At the B3LYP-D4/C-PCM level, the fifth transition state in the aqueous oxidation of the Ge-Te bond of GeH2(OH)-TeGeH3 (a cluster model of GeTe) by H2O2 (3 further explicit waters, etchant at 1 mol/L, multistep oxidation; at this point: Ge-O forms, Ge-Te breaks and Te-O breaks) shows a Ge–Te distance to the leaving group of 2.646 angstrom, an imaginary frequency (absolute value) of 55 1/cm, a germanium–oxygen separation along the forming bond of 2.153 angstrom and an angle between the forming bond and the leaving-group bond of 61 degrees.